Computed values

At the r²SCAN level, MgTi2Pt4Zn [R-3m, rhombohedral] shows a ΔH_f of -0.87 eV/atom.